DFT results

According to r2SCAN meta-GGA, Y$_{3}$RhZn in No. 69 has a ħω_p (intraband, unscreened) of 2.44 eV, a minimum principal-axis bare plasma energy ħω_p,min of 2.11 eV, an energy of the lowest plasmon mode of 12.26 eV, a −ε$_{1}$/ε$_{2}$ at 633 nm of 0.28, a solar energy absorption of an opaque layer of 43 % and a T$_{lum}$ (film thickness 10 nm) of 32 %.